Simulation summary

## dissociation of adsorbed CH$_3$CH(CH$_3$)OH into adsorbed CH$_3$CH(CH$_3$)O and H on Cl-precovered Mo(110) (8.0 Cl atoms per nm²), cell cross-section 1.12 nm^2
rev-vdW-DF2 results
breaking O-H bond distance at the TS: 1.25 Å
TS imaginary mode frequency with a frozen slab (absolute value): 1153 cm-1
net atomic Bader charges summed over the adsorbate in the transition state: -0.39 e
ZPVE correction to the forward barrier height: -0.19 eV

## bond-breaking step HCOOH* → HCOO* + hydrogen adatom on ruthenium (10$\bar{1}$5) with a preadsorbed C$_2$H$_5$ density of 5.9 nm⁻², cell cross-section 1.35 nm^2
rev-vdW-DF2 results
remark: the layer has a lower arrangement that the search missed; the layer rearranges into a higher form than its reference, and a lower one may exist; the search may have missed a lower arrangement of the layer
breaking O-H bond distance at the TS: 1.33 Å
TS imaginary mode frequency with a frozen slab (absolute value): 1192 cm-1
net atomic Bader charges summed over the adsorbate in the transition state: -0.38 e
ZPVE correction to the forward barrier height: -0.17 eV